DFT results

hexagonal B6 Nb2 Sc1 (space group P6/mmm, hexagonal) / r2SCAN+rVV10 / V/N: 9 Å³ per atom